{"formula": "third saddle point along the reaction coordinate for Si–O cleavage by HF2⁻ in water (SiO2 modeled as a Si(OH)2F-OSiH3 cluster)", "case": "4 further explicit waters, etchant at 1 mol/L, associative path; at this point: Si-O breaks", "xc": "B3LYP-D4/C-PCM", "Si–O(leaving group) distance [Å]": 2.201, "magnitude of the imaginary vibrational frequency [cm-1]": 140}
{"formula": "dimer-reconstructed (100) face of Si0.5Ge0.5 with OH bound to each dimer's silicon atom and H to its germanium partner, alternating sides along the row", "case": "etch step (*Ge)2(*GeH)Si(OH) + H2O(g) + H2O(g) → (*Ge)(*GeH)Si(OH)2 + *GeH + H2O(g) (H2O breaking the Si-Ge back bond, with a second H2O as the proton's relay), at the silicon atom that originally has one 1.66 Å Si-O bond and 2.39, 2.39 and 2.46 Å Si-Ge bonds, losing the 2.39 Å bond, 1.22 nm² per cell", "xc": "r²SCAN+rVV10", "remark": "not checked against measurements; one random arrangement of the alloy", "energy change on co-adsorbing the two unreacted molecules (negative means bound) [eV]": -1.35, "energy of the separated products relative to the separated reactants [eV]": -0.44, "ΔE_rxn (separated reactants → separated products, best site found) [eV]": -0.55, "ΔE (separated reactants → adsorbed products) [eV]": -0.97, "energy required to desorb the volatile reaction product [eV]": 0.53}
{"formula": "amorphous In-Ga-Zn oxide (In:Ga:Zn = 2:3:1)", "case": "O atom (of a hydroxyl; neighbours Ga at 1.90 Å (which has 4 O), In at 2.25 Å (6 O), Zn at 2.25 Å (5 O); H at 0.970 Å; 0.97 Å from the defect) at an O vacancy holding two H (charge +2; as one H on metal and a hydroxyl; the missing O was bonded to 1 In, 2 Ga and 1 Zn; nearest metals Ga at 1.8 Å, Ga at 2.3 Å, In at 2.4 Å, Zn at 2.8 Å and Ga at 3.4 Å)", "xc": "LAK on r²SCAN geometries", "remark": "such values missed their lab check; a learned potential made the glass", "oxygen-17 quadrupolar coupling C_Q [MHz]": -6.61, "quadrupolar asymmetry parameter ηQ": 0.23}
{"formula": "Ge dangling bond (backed by two Si and one Ge) with N in place of the Ge near the interface of SiO2 on relaxed Si0.25Ge0.75(001)", "case": "located in Si0.25Ge0.75, interface 1 at a distance of 0.9 Å", "xc": "DFT-HSE06", "remark": "one site in one model; a metastable level; this method missed its lab check", "energy of the -1/-2 transition level relative to the valence-band edge of Si0.25Ge0.75 [eV]": 0.82}
{"formula": "(0001)-oriented β-Si3N4 with 6.0 OH and 6.0 NH surface species per nm²", "case": "band of the antisymmetric Si-N stretch of NH bonded to two Si (mixed with the bend of OH bonded to Si; one mode per cell) at the reacting site after the step O-H* + HfCl4 → O-HfCl3* + HCl, supercell cross-section 1.5 nm²", "xc": "HSE06-D3(BJ)", "remark": "such values missed their lab check in r2SCAN+rVV10; the product may have lower forms", "ν̃_harm [cm-1]": 962}
{"formula": "titanium", "sg": "P6_3/mmc", "case": "isolated [10-10] wire in vacuum, 1.02 nm in diameter,, 24 atoms in one repeat length", "xc": "DFT-r2SCAN", "remark": "magnetic here, unlike the bulk, perhaps spuriously; a lower magnetic state may have been missed", "density of states at the Fermi level [states/(eV atom)]": 0.609}
{"formula": "otherwise H-covered 3C-SiC(001)-2×1", "case": "reaction SiHCl3(g) → SiCl3* + H* (dissociative adsorption) at the two atoms of one dimer (bare Si and bare Si), 1.52 nm² cell", "xc": "transition-state theory on RPBE//r²SCAN+rVV10", "remark": "r2SCAN+rVV10 missed its lab check on barriers", "log rate (base 10, s⁻¹ per free site) with the gas at 1 Torr as the initial state, at 1100 °C": -1.3, "log rate (base 10, s⁻¹ per free site) with the gas at 1 Torr as the initial state, at 1350 °C": -0.7, "log rate (base 10, s⁻¹ per free site) with the gas at 1 Torr as the initial state, at 1600 °C": -0.3}
{"formula": "ClO⁻-mediated Si–H bond oxidation of the SiGe model cluster SiH2(GeH3)–H in aqueous solution", "case": "3 more waters included explicitly, 1 mol dm⁻³ etchant, oxidation proceeds stepwise", "xc": "PBE0-D3(BJ)/SMD//B3LYP-D4", "remark": "this method missed its lab check; only the oxidant's O transfer was searched, and its Cl transfer may be much faster", "Gibbs free energy barrier at 25 °C (largest rise from the reactants or any preceding minimum) [kJ mol⁻¹]": 70.4, "log10(k_Eyring/s⁻¹) per bond at 25 °C with 1 mol/L etchant": 0.5}
{"formula": "clean Nb(110)", "case": "ordered monolayer of the thiol C18H38S (R-SH → RS* + ½ H2, R = octadecyl), areal density 5.21 nm⁻², 2-molecule supercell", "xc": "optB88-vdW on rev-vdW-DF2 geometries", "remark": "not checked against measurements; noisy by about 0.05 eV", "φ (uncoated substrate) [eV]": 4.70}
{"formula": "amorphous SiO2 with 1.4 free OH per nm²", "case": "one impact of a neutral 25 eV Xe atom, incident along the normal, on a line that passes 0.34 Å from O 0.6 Å below the top and 1.46 Å from Si 1.2 Å below the top, slab at 0 K, depths below the host's highest atom, negative above it", "xc": "r²SCAN molecular dynamics", "remark": "one trajectory, not a mean; a learned potential made the glass", "instantaneous separation r between the projectile and its nearest neighbour at 1.3 fs [Å]": 3.73, "instantaneous separation r between the projectile and its nearest neighbour at 11.8 fs [Å]": 3.10, "instantaneous separation r between the projectile and its nearest neighbour at 22.3 fs [Å]": 2.51, "instantaneous separation r between the projectile and its nearest neighbour at 34.3 fs [Å]": 2.11, "instantaneous separation r between the projectile and its nearest neighbour at 37.3 fs [Å]": 2.11, "instantaneous separation r between the projectile and its nearest neighbour at 47.8 fs [Å]": 2.33}
{"formula": "IrAl3", "sg": "P6_3/mmc", "case": "unsupported (11-20) film with a thickness of 0.43 nm, made, thickness of 2 atomic planes", "xc": "DFT-r2SCAN", "density of states at the Fermi level [states/(eV atom)]": 0.378}
{"formula": "Ti substituting for Sc at the coincidence interface of Al3Sc(111) with Ti(0001)", "case": "one solute atom per 0.87 nm², matched at 1:4 surface cells, rotated by 0°, Ti strained by -1.6% and -1.6%", "xc": "DFT-r2SCAN", "remark": "not checked against measurements; an idealized interface, with no sites tried inside the Ti; the conductor would break within itself first", "ΔE_seg^FS from substitutional bulk Al3Sc sites, solute on the Ti fracture surface (negative = bound) [eV]": 2.99}
{"formula": "polar orthorhombic (Pca21) HfO2 with S on 6.25% of the anion sites", "case": "Hf32O60S4 supercell, zero stress", "xc": "HSE06 on r²SCAN+rVV10 geometries", "remark": "not checked against measurements", "calculated energy band gap (counting any defect levels) [eV]": 4.03}
{"formula": "amorphous mixed oxide of indium, gallium and zinc in the atomic proportions 1:2:1", "case": "Ga atom (neighbours O at 1.83, 1.84, 1.87 and 1.92 Å; nearest metal In at 3.09 Å; 3.19 Å from the defect) at an O vacancy (charge +2; the missing O was bonded to 1 In, 2 Ga and 1 Zn; nearest metals In at 2.2 Å, Ga at 2.3 Å, Ga at 2.3 Å, Zn at 2.4 Å and Ga at 3.2 Å)", "xc": "DFT-r2SCAN", "remark": "such values missed their lab check; a learned potential made the glass; includes a lasting rearrangement of the glass; the sign means little, as η is near 1", "⁷¹Ga quadrupole coupling C_Q (eQV_zz/h) [MHz]": 15.1, "quadrupolar asymmetry parameter ηQ": 1}
{"formula": "amorphous Ga-Zn-O with Ga:Zn = 1:2", "case": "Zn atom (neighbours O at 1.99, 1.99, 2.01, 2.02 and 2.32 Å; nearest metal Zn at 3.02 Å; 2.21 Å from the defect) at interstitial H (charge +1; as a hydroxyl; nearest metals Zn at 2.2 Å, Ga at 2.5 Å, Zn at 2.5 Å, Zn at 2.9 Å and Ga at 3.0 Å)", "xc": "DFT-r2SCAN", "remark": "such values missed their lab check; a learned potential made the glass", "zinc-67 quadrupolar coupling C_Q [MHz]": -7.7, "quadrupolar asymmetry parameter ηQ": 0.39}
{"formula": "ordered Sc0.125Al0.875N", "sg": "Cm", "case": "manganese substituting for aluminum, ordered compound, not a random alloy, Wyckoff site 2a, 4 × N at d_avg = 1.91 Å", "xc": "DD-RSH-CAM", "remark": "a charge may not be stable; the carriers may be the host's own; this method missed its lab check", "highest stable charge q [e]": 4}